| crystal | system | functional | remark | (+2/+1) charge transition level above the VBM of amorphous Si₃N₄ [eV] |
|---|---|---|---|---|
| near-interfacial N_i defect in a SiO₂/Si₃N₄ stack | site in a-SiO₂ at 1.2 Å from interface no. 1, bound to 1 N in the +3 state and to 3 Si in the -3 state | HISS | one site in one model; its rebonding leaves an atom further out short of a bond; the defect moves or rebonds away from this site; not converged with the cell's size; its depth differs with its charge; the same calculation in HSE06 missed its lab check | 0.76 |